Simulation summary

We ran r²SCAN+D3(BJ)+SOC on platinum replacing gold in Zr2AuAg (I4/mmm) (1 out of 8) and found that its substitution energy is -0.68 eV.
We ran WC on PdAuAgIn (I-4m2) (remark: doubtful: it includes the strain energy of another functional's geometry) and found that its formation energy is -0.25 eV/atom.
We ran PET-OMat-S (machine-learned potential) on the B20 manganese monosilicide(0 0 1) surface (8.9 Å slab) and found that its surface energy is 2.07 J/m2.
We ran HSEsol on NiCu6Zn (P4/mmm) and found that its density of states within about 0.4 eV of the Fermi level is 0.255 states/eV per atom.
When a neutral silicon interstitial in Y3NiIn3Si2 (P31m) (27 atoms/cell) is calculated with r2SCAN, the density of states within about 0.4 eV of the Fermi level is 0.440 states/eV per atom.
When a neutral vacant gold site (site 1 of 7) in Au13Ag3 (Amm2) (32 atoms/cell) is calculated with r2SCAN, the mean outward shift of the defect site's first shell of neighbours is -0.057 Å and the largest shift of a host atom is 0.080 Å.
When the LaIr(10-10) surface (P63/mmc) (11.5 Å slab) is calculated with r²SCAN+SOC, the density of states within about 0.2 eV of the Fermi level is 0.596 states/eV per atom.
We ran LDA on niobium replacing germanium in α-germanium monoselenide (Pnma) (12.5% Nb substitution) (remark: doubtful) and found that its net spin moment of the cell is 0.088 μB and its largest spin moment on one atom is 0.060 μB.
We ran MACE-MPA-0 (machine-learned potential) on Mg substituting for In (2-fold site) in In2SnBi2 (C2/m) (1 in 12) (remark: doubtful) and found that its substitution energy is -0.15 eV.
We ran WC on ScPbIO6 (P312) and found that its computed widest gap near the Fermi level is 1.812 eV and its computed gap between filled and empty levels is 1.812 eV.
We ran HSE06 on a neutral vacant germanium site in Pt7Ge (Fm-3m) (32 atoms/cell) and found that its density of states within about 0.4 eV of the Fermi level is 0.799 states/eV per atom.
We ran optB86b-vdW on palladium replacing aluminum (site 2 of 2) in D022 tantalum trialuminide (1 out of 27) and found that its density of states within about 0.4 eV of the Fermi level is 0.276 states/eV per atom.
We ran MACE-MPA-0 (machine-learned potential) on a neutral O vacancy (6-fold site) in Ba3GaO5 (I4/mcm) (36-atom cell, from the pure elements) and found that its formation energy is 0.11 eV.
When the TaIrZn2(1 1 0) surface (F-43m) (10.9 Å slab) is calculated with r2SCAN, the surface energy is 2.03 J/m2.
When silver replacing magnesium in CaTi2O4-type magnesium aluminum oxide (1 out of 10) is calculated with r2SCAN, the net spin moment of the cell is 1 μB and the largest spin moment on one atom is 0.452 μB.
When the Pb4S3Se(0 1 0) surface (P21/m) (8.4 Å slab) is calculated with PBEsol, the surface energy is 0.35 J/m2.
We ran SevenNet-l3i5 (machine-learned potential) on a neutral potassium interstitial in K2NaRhH6 (P-3m1) (30-atom supercell, elemental reference states) and found that its formation energy is 0.70 eV.
When Ti2Ni (Fd-3m) is calculated with r²SCAN+rVV10, the formation energy is -0.29 eV/atom. Measurements on it find a formation enthalpy of -83.68 kJ/mol (298 K).
We ran AM05 on lanthanum replacing barium in BaZn5 (Cmcm) (1 out of 4) (remark: doubtful: it includes the strain energy of another functional's geometry) and found that its substitution energy is -0.37 eV.
When Sc4Cu5Ag (Amm2) is calculated with r2SCAN, the density of states within about 0.4 eV of the Fermi level is 0.588 states/eV per atom and the energy of mixing from Sc2Ag3 and Sc2Cu3 in the I4/mmm structure is 19.28 meV/atom.
When a (110) film of MgSc2Ir (thickness ≈ 9 Å, indices referred to the ordered cell, Rh substituted for the outermost Ir) is calculated with HISS, the density of states within about 0.2 eV of the Fermi level is 0.707 states/eV per atom.
When a neutral vacant aluminum site in CrAl (P4/nmm) (Al-rich case, periodic cell with 32 atoms) is calculated with PBEsol, the formation energy is 2.50 eV.
We ran PBEsol on Cd4ZnS3Se2 (Cm) and found that its hole mass (harmonic mean over directions) is 0.232 m_e, its shear modulus (Hill average) is 18.86 GPa, its Young's modulus (Hill average) is 51.18 GPa, its Poisson's ratio (Hill average) is 0.357 and its longitudinal speed of sound in a polycrystal is 4.050 km/s.
When the K2VCl3F(0 1 0) surface (Immm) (9.8 Å slab) is calculated with PBEsol (remark: not the ground state), the work function is 2.95 eV.